Simulation summary

Calculations on a surface Ta atom (bonded to 10 Ta, and to F of the adsorbate; 0.1 Å above the adsorbate-free surface's top heavy atom; one of 2 alike) beside reacted HF (split into F (on Ta) and H (on Ta)) on bare Ta(110) slab (surface coverage 0.81 nm⁻²) with RPBE ΔSCF on r2SCAN+rVV10 geometries (remark: its lab check passed, but had no case like this; other products may be lower) yield an E<sub>B</sub>(Ta 4f7/2) (E<sub>F</sub> = 0, calibrated to one experimental line) of 22.19 eV and a XPS chemical shift of Ta 4f7/2 from the substrate component of 0.62 eV.